First-principles data

Formula  Symmetry  System  Functional  Result
K2Ca2BiAs  P4mm  -0.75% biaxial strain in the (001) plane  PBEsol  energy relative to the unstrained cell 0.432 meV/atom; mean in-plane stress, positive in tension -0.257 GPa
tetragonal KN3  I4/mcm  -1% uniaxial strain along [100]  PET-OMAD-S (machine-learned potential)  energy relative to the unstrained cell 0.191 meV/atom; uniaxial stress, positive in tension -0.388 GPa
zinc-blende ZnS  #216  +3% uniaxial strain parallel to [110]  LDA  energy relative to the unstrained cell 4.899 meV/atom; uniaxial stress, positive in tension 2.982 GPa
BeZnSeTe  #25  +0.5% uniaxial strain parallel to [001]  PBEsol  energy relative to the unstrained cell 0.078 meV/atom; uniaxial stress, positive in tension 0.315 GPa